Calculated properties

With EV93, we obtain for the ordered Zr0.25Ti0.75N (100) surface [No. 139] (6.5 Å slab) a work function of 2.03 eV.